Simulation summary

Calculations on ML InSe atop polar ML α-In<sub>2</sub>Se<sub>3</sub> (1×1 on 1×1 cells, the polar layer strained to fit, the polar layer's dipole away from InSe, which lies on its sixfold side) with optB86b-vdW (remark: not checked against measurements) yield a valence band maximum relative to the vacuum above of -5.940 eV and a conduction band minimum relative to the vacuum above of -5.428 eV.
With HSE06 on r2SCAN+rVV10 geometries, we obtain for a parallel bilayer of boron phosphide on WS2 in AbA Ca stacking (sites lettered from the bottom, anions in capitals, strained to a common lattice) (remark: not checked against measurements) a valence band maximum relative to the vacuum above (at K) of -5.430 eV, a share of the valence band maximum on layer 1 from the bottom of 6 %, a share of the valence band maximum on layer 2 from the bottom of 94 %, a conduction band minimum relative to the vacuum above (at K) of -4.088 eV, a share of the conduction band minimum on layer 1 from the bottom of 4 % and a share of the conduction band minimum on layer 2 from the bottom of 96 %.
Calculations on a parallel heterobilayer of PtSe<sub>2</sub> on HfSe<sub>2</sub> with AbC AbC stacking (sites lettered from the bottom, anions in capitals, strained to a common lattice) with rev-vdW-DF2 with spin-orbit coupling (remark: not checked against measurements) yield a valence band maximum relative to the vacuum above (at Γ) of -5.547 eV, a share of the valence band maximum on layer 1 from the bottom of 88 %, a share of the valence band maximum on layer 2 from the bottom of 12 %, a conduction band minimum relative to the vacuum above (at M) of -5.274 eV, a share of the conduction band minimum on layer 1 from the bottom of 99 % and a share of the conduction band minimum on layer 2 from the bottom of 1 %.
With r2SCAN+rVV10, we obtain for 3R-stacked bilayer MoS<sub>2</sub> (AbA BcB) (sites lettered from the bottom, anions in capitals) (remark: not checked against measurements) a valence band maximum relative to the vacuum above (at Γ) of -5.736 eV, a share of the valence band maximum on layer 1 from the bottom of 47 %, a share of the valence band maximum on layer 2 from the bottom of 53 %, a conduction band minimum relative to the vacuum above (at K) of -4.436 eV, a share of the conduction band minimum on layer 1 from the bottom of 100 % and a share of the conduction band minimum on layer 2 from the bottom of 0.00 %.
Calculations on a bilayer of GaSe-type In2SSe (S-In-In-Se from the bottom) on InSe in AbbA BccB stacking (sites lettered from the bottom, anions in capitals, strained to a common lattice) with HSE06 on r2SCAN+rVV10 geometries (remark: not checked against measurements) yield a valence band maximum relative to the vacuum above (at 0.15 of the way from Γ to K) of -6.152 eV, a share of the valence band maximum on layer 1 from the bottom of 61 %, a share of the valence band maximum on layer 2 from the bottom of 39 %, a conduction band minimum relative to the vacuum above (at Γ) of -4.243 eV, a share of the conduction band minimum on layer 1 from the bottom of 21 % and a share of the conduction band minimum on layer 2 from the bottom of 79 %.
Calculations on a stack of MoS2, WS2 and WS2 (bottom to top) in AbA CaC AcA stacking (sites lettered from the bottom, anions in capitals, strained to a common lattice) with rev-vdW-DF2 with spin-orbit coupling (remark: not checked against measurements) yield a valence band maximum relative to the vacuum above (at Γ) of -5.439 eV, a share of the valence band maximum on layer 1 from the bottom of 19 %, a share of the valence band maximum on layer 2 from the bottom of 60 %, a share of the valence band maximum on layer 3 from the bottom of 21 %, a conduction band minimum relative to the vacuum above (at 0.53 of the way from Γ to K) of -4.365 eV and a share of the conduction band minimum on layer 1 from the bottom of 42 %.
Calculations on a 3-layer stack of WSi2N4 in AbBcBbA CaAbAaC AcCbCcA stacking (sites lettered from the bottom, anions in capitals) with rev-vdW-DF2 with spin-orbit coupling (remark: not checked against measurements) yield a valence band maximum relative to the vacuum above (at Γ) of -5.310 eV, a share of the valence band maximum on layer 1 from the bottom of 3 %, a share of the valence band maximum on layer 2 from the bottom of 59 %, a share of the valence band maximum on layer 3 from the bottom of 38 %, a conduction band minimum relative to the vacuum above (at K) of -3.458 eV and a share of the conduction band minimum on layer 1 from the bottom of 100 %.
Calculations on monolayer WSSe (S-W-Se from bottom to top) on monolayer MoSe<sub>2</sub> with AbA CbC stacking (sites lettered from the bottom, anions in capitals, strained to a common lattice) with rev-vdW-DF2 (remark: not checked against measurements) yield a valence band maximum relative to the vacuum above of -4.773 eV and a conduction band minimum relative to the vacuum above of -3.674 eV.
Calculations on a 4-layer WSe<sub>2</sub> slab with stacking order AbA BcB CaC AbA (sites lettered from the bottom, anions in capitals) with rev-vdW-DF2 with spin-orbit coupling (remark: not checked against measurements) yield a valence band maximum relative to the vacuum above (at K) of -5.085 eV, a share of the valence band maximum on layer 1 from the bottom of 0.00 %, a share of the valence band maximum on layer 2 from the bottom of 0.00 %, a share of the valence band maximum on layer 3 from the bottom of 1 %, a share of the valence band maximum on layer 4 from the bottom of 99 % and a conduction band minimum relative to the vacuum above (at 0.56 of the way from Γ to K) of -4.190 eV.
With HSE06 on r2SCAN+rVV10 geometries, we obtain for bilayer SnS<sub>2</sub> stacked AbC AcB with one layer rotated in plane by 180° (sites lettered from the bottom, anions in capitals) (remark: not checked against measurements) a valence band maximum relative to the vacuum above (at 0.32 of the way from Γ to M) of -7.370 eV, a share of the valence band maximum on layer 1 from the bottom of 53 %, a share of the valence band maximum on layer 2 from the bottom of 47 %, a conduction band minimum relative to the vacuum above (at M) of -5.036 eV, a share of the conduction band minimum on layer 1 from the bottom of 41 % and a share of the conduction band minimum on layer 2 from the bottom of 59 %.
Calculations on a 3-layer stack of InSe in AbbA CaaC AbbA stacking (sites lettered from the bottom, anions in capitals) with r2SCAN+rVV10 (remark: not checked against measurements) yield a valence band maximum relative to the vacuum above (at 0.11 of the way from Γ to K) of -5.794 eV, a share of the valence band maximum on layer 1 from the bottom of 26 %, a share of the valence band maximum on layer 2 from the bottom of 48 %, a share of the valence band maximum on layer 3 from the bottom of 26 %, a conduction band minimum relative to the vacuum above (at Γ) of -4.497 eV and a share of the conduction band minimum on layer 1 from the bottom of 31 %.
Calculations on a GaSe-type AlTe monolayer on a polar α-In<sub>2</sub>Se<sub>3</sub> monolayer (1×1 on 1×1 cells, the polar layer strained to fit, the polar layer's dipole away from GaSe-type AlTe, which lies on its sixfold side) with HSE06 on r2SCAN+rVV10 geometries (remark: not checked against measurements) yield a valence band maximum relative to the vacuum above (at 0.27 of the way from Γ to K) of -5.684 eV, a share of the valence band maximum on layer 1 from the bottom of 11 %, a share of the valence band maximum on layer 2 from the bottom of 89 %, a conduction band minimum relative to the vacuum above (at Γ) of -5.175 eV, a share of the conduction band minimum on layer 1 from the bottom of 88 % and a share of the conduction band minimum on layer 2 from the bottom of 12 %.
With DFT (LDA), we obtain for a 5-layer stack of WS2 in AbA BcB AbA BaB CbC stacking (sites lettered from the bottom, anions in capitals) (remark: not checked against measurements) a valence band maximum relative to the vacuum above of -5.177 eV and a conduction band minimum relative to the vacuum above of -4.242 eV.
With r2SCAN+rVV10, we obtain for α-In<sub>2</sub>Se<sub>3</sub>-like monolayer In<sub>2</sub>S<sub>3</sub> (at +2% biaxial strain, relaxed from a polar start, fourfold metal below and sixfold above) (remark: not checked against measurements) a valence band maximum relative to the vacuum above (at 0.35 of the way from Γ to M) of -7.478 eV and a conduction band minimum relative to the vacuum above (at Γ) of -5.957 eV.
Calculations on 4-layer MoSe<sub>2</sub> with AbA CaC AcA CbC stacking (sites lettered from the bottom, anions in capitals) with rev-vdW-DF2 with spin-orbit coupling (remark: not checked against measurements) yield a valence band maximum relative to the vacuum above (at Γ) of -5.270 eV, a share of the valence band maximum on layer 1 from the bottom of 12 %, a share of the valence band maximum on layer 2 from the bottom of 38 %, a share of the valence band maximum on layer 3 from the bottom of 38 %, a share of the valence band maximum on layer 4 from the bottom of 12 % and a conduction band minimum relative to the vacuum above (at 0.56 of the way from Γ to K) of -4.343 eV.
Calculations on a single BN sheet on a polar monolayer Al<sub>2</sub>Se<sub>3</sub> substrate of the α-In<sub>2</sub>Se<sub>3</sub> structure type (√7×√7 on √3×√3 cells, rotated by 11°, the polar layer strained to fit, the polar layer's dipole towards BN, which lies on its fourfold side) with r2SCAN+rVV10 (remark: not checked against measurements) yield a valence band maximum relative to the vacuum above (at 0.37 of the way from Γ to K in the supercell's folded zone) of -5.008 eV, a share of the valence band maximum on layer 1 from the bottom of 100 %, a share of the valence band maximum on layer 2 from the bottom of 0.00 %, a conduction band minimum relative to the vacuum above (at M in the supercell's folded zone) of -2.919 eV, a share of the conduction band minimum on layer 1 from the bottom of 99 % and a share of the conduction band minimum on layer 2 from the bottom of 1 %.